{"formula": "tetragonal SrAu2ZnSn (100) surface", "sg": "I-4m2, tetragonal", "case": "t_film = 4.4 Å", "xc": "HSE", "theoretical electronic band gap [eV]": 0.00}
{"formula": "orthorhombic RuCo4Al2Si3", "sg": "Amm2, orthorhombic", "xc": "r²SCAN", "net magnetization [Bohr magnetons per atom]": 0.26}